First-principles data

Within r2SCAN with HSE06 band edges, Er substituting for Zn (Er(Zn)) in Mg2ZnSe2S (#36) (remark: further charges may be stable) is found to have a number of unpaired spins in the +1 charge state (4f electrons not counted) of 0.00 and a number of unpaired spins in the 0 charge state (4f electrons not counted) of 1. Co on Nd's site in NdBi2O4I (P4/mmm) was studied in r2SCAN with HSE06 band edges (remark: further charges may be stable), where its number of unpaired spins in the +1 charge state (4f electrons not counted) equals 3, its number of unpaired spins in the 0 charge state (4f electrons not counted) equals 4 and its number of unpaired spins in the -1 charge state (4f electrons not counted) equals 3. Within r2SCAN with HSE06 band edges, Pr substituting for Tb (Pr(Tb)) in TbSF (#129) is found to have a number of unpaired spins in the +1 charge state (4f electrons not counted) of 1 and a number of unpaired spins in the 0 charge state (4f electrons not counted) of 0.00. Within r2SCAN with HSE06 band edges, Er substituting for Li (Er(Li)) in cation-ordered rocksalt lithium orthoniobate (remark: further charges may be stable) is found to have a number of unpaired spins in the +2 charge state (4f electrons not counted) of 0.00, a number of unpaired spins in the +1 charge state (4f electrons not counted) of 1 and a number of unpaired spins in the 0 charge state (4f electrons not counted) of 0.00. Within r2SCAN+rVV10 with HSE06 band edges, Gd substituting for Pd (Gd(Pd)) in palladium thiophosphate (Pd3P2S8) (#164) (remark: further charges may be stable) is found to have a number of unpaired spins in the +1 charge state (4f electrons not counted) of 0.00 and a number of unpaired spins in the 0 charge state (4f electrons not counted) of 1. Within r2SCAN with HSE06 band edges, Gd substituting for Si (Gd(Si)) in beta-silicon nitride (remark: further charges may be stable) is found to have a number of unpaired spins in the 0 charge state (4f electrons not counted) of 1 and a number of unpaired spins in the -1 charge state (4f electrons not counted) of 0.00. Within r2SCAN with HSE06 band edges, Pm substituting for Sn (Pm(Sn)) in titanium tin oxide (TiSn9O20) (#12) (site 4i at 0.2 0 0.2) (remark: further charges may be stable) is found to have a number of unpaired spins in the 0 charge state (4f electrons not counted) of 1 and a number of unpaired spins in the -1 charge state (4f electrons not counted) of 0.00. Within r2SCAN+rVV10 with HSE06 band edges, Mn substituting for Pm (Mn(Pm)) in cesium praseodymium promethium sulfide (Cs3Pr2PmS6) (#12) is found to have a number of unpaired spins in the +3 charge state (4f electrons not counted) of 3, a number of unpaired spins in the +1 charge state (4f electrons not counted) of 3, a number of unpaired spins in the 0 charge state (4f electrons not counted) of 4 and a number of unpaired spins in the -1 charge state (4f electrons not counted) of 5. Mg on Sm's site in Sm(SeO3)Cl (Pnma) was studied in r2SCAN with HSE06 band edges (remark: further charges may be stable), where its number of unpaired spins in the 0 charge state (4f electrons not counted) equals 1 and its number of unpaired spins in the -1 charge state (4f electrons not counted) equals 0.00. Interstitial Dy (Dy(i)) in B-type dysprosia was studied in r2SCAN with HSE06 band edges (remark: further charges may be stable), where its number of unpaired spins in the +3 charge state (4f electrons not counted) equals 0.00, its number of unpaired spins in the +2 charge state (4f electrons not counted) equals 1, its number of unpaired spins in the +1 charge state (4f electrons not counted) equals 2 and its number of unpaired spins in the 0 charge state (4f electrons not counted) equals 1. Dy substituting for Ba (Dy(Ba)) in barium hafnium oxide (Ba3Hf2O7) (#139) (site 4e at 0 0 0.19) was studied in r2SCAN with HSE06 band edges (remark: further charges may be stable), where its number of unpaired spins in the +1 charge state (4f electrons not counted) equals 0.00 and its number of unpaired spins in the 0 charge state (4f electrons not counted) equals 1. Pm substituting for Sr (Pm(Sr)) in strontium gallium tantalum oxide (SrGaTaO5) (#15) was studied in r2SCAN with HSE06 band edges (remark: further charges may be stable), where its number of unpaired spins in the +1 charge state (4f electrons not counted) equals 0.00 and its number of unpaired spins in the 0 charge state (4f electrons not counted) equals 1. Within r2SCAN with HSE06 band edges, Dy on Mg's site in Mg2VN3 (Cmc21) (remark: further charges may be stable) is found to have a number of unpaired spins in the +1 charge state (4f electrons not counted) of 0.00 and a number of unpaired spins in the 0 charge state (4f electrons not counted) of 1. Within r2SCAN+rVV10 with HSE06 band edges, Er substituting for La (Er(La)) in lanthanum copper tin selenide (La3CuSnSe7) (#173) (remark: further charges may be stable) is found to have a number of unpaired spins in the +1 charge state (4f electrons not counted) of 1, a number of unpaired spins in the 0 charge state (4f electrons not counted) of 0.00 and a number of unpaired spins in the -4 charge state (4f electrons not counted) of 0.00. Within r2SCAN with HSE06 band edges, Sm substituting for Sr (Sm(Sr)) in strontium metaborate (SrB2O4) (#60) is found to have a number of unpaired spins in the +1 charge state (4f electrons not counted) of 0.00, a number of unpaired spins in the 0 charge state (4f electrons not counted) of 1 and a number of unpaired spins in the -1 charge state (4f electrons not counted) of 0.00. Pm substituting for Sr (Pm(Sr)) in SrMgP3O2N5 (#14) was studied in r2SCAN with HSE06 band edges, where its number of unpaired spins in the +1 charge state (4f electrons not counted) equals 0.00, its number of unpaired spins in the 0 charge state (4f electrons not counted) equals 1, its number of unpaired spins in the -1 charge state (4f electrons not counted) equals 0.00, its number of unpaired spins in the -2 charge state (4f electrons not counted) equals 1 and its number of unpaired spins in the -3 charge state (4f electrons not counted) equals 0.00. Er substituting for Hf (Er(Hf)) in hafnium tin oxide (HfSnO4) (#65) was studied in r2SCAN with HSE06 band edges (remark: further charges may be stable), where its number of unpaired spins in the 0 charge state (4f electrons not counted) equals 1 and its number of unpaired spins in the -1 charge state (4f electrons not counted) equals 0.00. Dy on Cd's site in CsErCdTe3 (Cmcm) was studied in r2SCAN+rVV10 with HSE06 band edges (remark: further charges may be stable), where its number of unpaired spins in the +1 charge state (4f electrons not counted) equals 0.00 and its number of unpaired spins in the 0 charge state (4f electrons not counted) equals 1. Within r2SCAN with HSE06 band edges, Al on the Ho site (Al(Ho)) in huntite-type holmium aluminum borate is found to have a number of unpaired spins in the 0 charge state (4f electrons not counted) of 0.00, a number of unpaired spins in the -1 charge state (4f electrons not counted) of 1 and a number of unpaired spins in the -2 charge state (4f electrons not counted) of 0.00. Within r2SCAN+rVV10 with HSE06 band edges, Gd on Pd's site in Pd(NO3)2 (P21/c) is found to have a number of unpaired spins in the +1 charge state (4f electrons not counted) of 0.00, a number of unpaired spins in the 0 charge state (4f electrons not counted) of 1 and a number of unpaired spins in the -1 charge state (4f electrons not counted) of 0.00. Within r2SCAN+rVV10 with HSE06 band edges, Pr substituting for Th (Pr(Th)) in K2ThSeS2 (#12) is found to have a number of unpaired spins in the +1 charge state (4f electrons not counted) of 0.00, a number of unpaired spins in the 0 charge state (4f electrons not counted) of 1 and a number of unpaired spins in the -1 charge state (4f electrons not counted) of 0.00. Within r2SCAN+rVV10 with HSE06 band edges, Tm substituting for Cd (Tm(Cd)) in rubidium cadmium chloride (RbCdCl3) (#62) (remark: further charges may be stable) is found to have a number of unpaired spins in the +1 charge state (4f electrons not counted) of 0.00 and a number of unpaired spins in the 0 charge state (4f electrons not counted) of 1. Within r2SCAN with HSE06 band edges, Pr substituting for Sr (Pr(Sr)) in double perovskite Sr2InTaO6 is found to have a number of unpaired spins in the +1 charge state (4f electrons not counted) of 0.00, a number of unpaired spins in the 0 charge state (4f electrons not counted) of 1 and a number of unpaired spins in the -1 charge state (4f electrons not counted) of 0.00. Sm substituting for Hf (Sm(Hf)) in ordered Hf0.25Ti0.75O2 (#2) was studied in r2SCAN with HSE06 band edges, where its number of unpaired spins in the +3 charge state (4f electrons not counted) equals 0.00, its number of unpaired spins in the +1 charge state (4f electrons not counted) equals 0.00, its number of unpaired spins in the 0 charge state (4f electrons not counted) equals 1 and its number of unpaired spins in the -1 charge state (4f electrons not counted) equals 0.00.